Calculated properties

With PBEsol, we obtain for Y2Sc2AlN5 (space group C2/m, monoclinic) a Debye characteristic temperature from elastic data of 719.2 K.
Calculations on LaAgAl4Ge2 (space group R-3m, rhombohedral) with PET-OMat-S (machine-learned potential) (remark: without LO-TO splitting) yield a maximum zone-center phonon frequency (no LO-TO splitting) of 267 cm⁻¹.
With r²SCAN+D3(BJ), we obtain for a nanosheet of VPt3S4Se4 (space group Pm, monoclinic) (2 ML) a largest single-site spin moment (m_max) of 1.267 μ_B.
Calculations on In2Ga2AlSb5 (space group I-4m2) with WC (remark: doubtful: it includes the strain energy of another functional's geometry) yield a formation enthalpy of -0.09 eV atom⁻¹.
Calculations on the neutral silicon vacancy (V_Si) (site 5 of 6) in Si2CGe (space group Pmm2, orthorhombic) (48-atom supercell, referenced to the pure elements) with PET-OMAD-S (machine-learned potential) yield a formation enthalpy of -0.55 eV.
With TASK, we obtain for substitutional nitrogen on the sulfur site (N_S) (site 8 of 9) in a sheet of ordered W0.4Mo0.6S1.8Se0.2 (11.1% N-doped) (remark: doubtful) a work function Φ of 5.78 eV.
With PET-OMat-S (machine-learned potential), we obtain for ZrTi6N7 (space group I4/mmm, tetragonal) a Hill shear modulus of 148.4 GPa, an isotropic Young's modulus in the Voigt–Reuss–Hill (VRH) scheme of 374.9 GPa, an elastic constant C11 of 458.0 GPa, an elastic constant C12 of 200.8 GPa, an elastic constant C13 of 137.7 GPa and an elastic constant C33 of 508.8 GPa.
With LAK, we obtain for Pb3SeTe2 (0 0 1) (space group Immm, orthorhombic) (film thickness 20.1 Å) an E_vac − E_CBM of 4.11 eV.
Calculations on substitutional bismuth on the titanium site (Bi_Ti) in Mg2TiO4 (space group Pbam, orthorhombic) (substituted fraction x = 1/4) with AM05 (remark: doubtful: it includes the strain energy of another functional's geometry) yield a substitution energy E_sub of 7.18 eV.
With r²SCAN+D3(BJ), we obtain for substitutional phosphorus on the sulfur site (P_S) (site 6 of 10) in ZrTi2Sn2S10 (space group P3m1, trigonal) (substituted fraction x = 1/30) a lattice constant a of 3.568 Å, a cell parameter along the c axis of 29.10 Å, an average distance from the dopant site to its 3 nearest neighbors of 2.589 Å and a ΔV_atom/V_atom of -0.268 %.
Calculations on Mg3CdTa2Pd18 (space group I4mm) with PBEsol yield a N(E) within ~0.4 eV of EF of 0.708 states/eV per atom and a ΔE_mix vs. P4/mmm Mg2TaPd9 and P4/mmm Cd2TaPd9 of 0.627 meV/atom.
With r2SCAN, we obtain for a neutral cobalt-on-palladium antisite defect (Co_Pd) in CoPdO3 (space group R-3, rhombohedral) (40-site supercell) a spin polarization ratio near the Fermi energy of 54.77 % and a largest single-site spin moment (m_max) of 2.538 μ_B.
With SOGGA, we obtain for NpOSe (1 0 0) (space group P4/nmm, tetragonal) (film thickness 3.8 Å) (remark: doubtful) a N(E) within ~0.2 eV of EF of 2.246 states/eV per atom and a spin polarization ratio near the Fermi energy of 100 %.
Calculations on substitutional cadmium on the zinc site (Cd_Zn) in SrIrZnO5 (space group C2/c, monoclinic) (substituted fraction x = 1/4) with HSE06 yield a substitution energy E_sub of 1.42 eV.
Calculations on Mn substituting for V (site 3 of 3) in VWN2 (space group P3m1) (1 in 12) with MACE-MPA-0 (machine-learned potential) yield a substitution energy E_sub of 1.32 eV.
With r²SCAN+SOC, we obtain for Y2PtTe (space group R-3m, rhombohedral) a N(E) within ~0.2 eV of EF of 0.493 states/eV per atom and a mean magnitude of the group velocity on the Fermi surface of 2.876 10⁵ m/s.